First-principles data

At the HSE06 ΔSCF on r2SCAN+rVV10 geometries level, a surface Hf atom (bonded to 6 O, and to F of the adsorbate; 1.3 Å below the adsorbate-free surface's top heavy atom; one of 2 alike) beside intact adsorbed BF3 on bare monoclinic HfO2(-111) (coverage 0.76 per nm²) (remark: its lab check passed, but had no case like this; less sure for a transition metal in a compound) shows a XPS chemical shift of Hf 4f7/2 from the substrate component of 0.27 eV.